Simulation summary

* monoclinic divanadium pentoxide (space group C2/m, No. 12): r2SCAN+rVV10 mass density 3.50 g cm⁻³, energy relative to competing phases 15 meV/atom, cohesive energy 5.94 eV/atom; vs expt.: V2O5 (Pmmn): density = 3370 kg/m³ (298 K); V2O5 (orthorhombic, Pmmn): cohesive energy = 3802 kJ/mol (atomization energy at 0 K)
* tetragonal yttrium oxide iodide (space group P4/nmm, No. 129): HSE06 calculated direct band gap 4.72 eV, calculated band gap in the presence of spin-orbit coupling 4.18 eV
* orthorhombic Br2 Cd1 Cl2 K2 (space group Ama2, No. 40): HSE06 calculated direct band gap 4.96 eV
* triclinic B4 Be3 La2 O14 Si1 (space group P1, No. 1): r²SCAN modulus of rigidity (G) 102 GPa, E-modulus 250 GPa
* monoclinic thionyl difluoride (space group Cm, No. 8): r2SCAN+rVV10 bulk modulus B 10 GPa
* rhombohedral As12 Fe3 Rh1 Y1 (space group R-3, No. 148): DD-r2SCANH with spin-orbit coupling excess of the smallest direct bandgap over the fundamental bandgap at the DD-r2SCANH level 0.46 eV
* MgF2 (space group Pbcn), (021) surface: r²SCAN surface formation energy 0.88 J/m^2
* monoclinic ordered Cs1.5Rb0.5PbGe (space group C2, No. 5): r²SCAN modulus of rigidity (G) 4 GPa, E-modulus 11 GPa